{"formula": "a-Al₂O₃ (7.2 F/nm²)", "case": "surface O atom (bonded to 3 Al; 2.4 Å below the adsorbate-free surface's top heavy atom) beside reacted AlMe3 (split into C2H6Al (on F) and CH3 (on Al)), surface coverage 0.90 nm⁻²", "xc": "r²SCAN+rVV10", "remark": "one small patch, and a learned potential made the glass; the surface is metastable, as it has a lower form; other products may be lower", "smallest bond length d(O–Al) [Å]": 1.74, "longest O–Al bond length [Å]": 2.00}